Computed values

We ran B3LYP-D4/C-PCM with no outer waters on aqueous [Zr(C2H3O2)2(OH)3]⁻ (distorted pentagonal bipyramidal, singlet, ligand bound by 4 carboxyl O; ligand, in any protonation state: acetate) and found that its O–H bond length for the most positively charged H is 0.968 Å, its zero-point energy correction is 361.0 kJ/mol and its CN(Zr) is 7.
We ran B3LYP-D4/C-PCM with no outer waters on aqueous [Co(C6H8N3O2)(H2O)3]⁺ (octahedral, quartet, ligand bound by 1 amine N, 1 carboxyl O and 1 ring N, protonated at ring N; ligand, in any protonation state: L-histidinate) and found that its O–H bond length for the most positively charged H is 0.971 Å, its zero-point energy correction is 590.2 kJ/mol and its CN(Co) is 6.
We ran B3LYP-D4/C-PCM with no outer waters on aqueous [Ge(C4H5O5)(OH)3] (tetrahedral, singlet, ligand bound by 1 alcohol O, protonated at carboxyl O ×2; ligand, in any protonation state: L-malate) and found that its O–H bond length for the most positively charged H is 0.974 Å, its zero-point energy correction is 371.4 kJ/mol and its CN(Ge) is 4.
We ran B3LYP-D4/C-PCM with no outer waters on the WOF(OH)4²⁻ ion in water solution (octahedral, S = 1/2) and found that its O–H bond length for the most positively charged H is 0.969 Å, its zero-point energy correction is 145.7 kJ/mol and its CN(W) is 6.
When [Ba(C2H5O7P2)(H2O)6]⁻(aq) (distorted dodecahedral, singlet, ligand bound by 2 phosphoryl O, protonated at alcohol O and phosphoryl O; ligand, in any protonation state: 1-hydroxyethane-1,1-diphosphonate) is calculated with B3LYP-D4/C-PCM with no outer waters, the O–H bond length for the most positively charged H is 0.972 Å, the zero-point energy correction is 615.3 kJ/mol and the CN(Ba) is 8.
We ran B3LYP-D4/C-PCM with no outer waters on [Cr(C2H4NO2)2(H2O)2]+ in water (octahedral, quartet, ligand bound by 2 amine N and 2 carboxyl O; ligand, in any protonation state: glycinate) and found that its O–H bond length for the most positively charged H is 0.973 Å, its zero-point energy correction is 506.0 kJ/mol and its CN(Cr) is 6.
When aqueous [TaO(C2H4NO2)(OH)3]⁻ (distorted octahedral, singlet, ligand bound by 1 O on N and 1 carbonyl O, protonated at amide N; ligand, in any protonation state: acetohydroxamate) is calculated with B3LYP-D4/C-PCM with no outer waters, the O–H bond length for the most positively charged H is 0.968 Å, the zero-point energy correction is 285.4 kJ/mol and the CN(Ta) is 6.
We ran B3LYP-D4/C-PCM with no outer waters on the Pd(SO4)2(H2O)2²⁻ ion in water solution (square planar, singlet, ligand bound by 2 sulfuryl O; ligand, in any protonation state: sulfate) and found that its O–H bond length for the most positively charged H is 0.973 Å, its zero-point energy correction is 225.4 kJ/mol and its CN(Pd) is 4.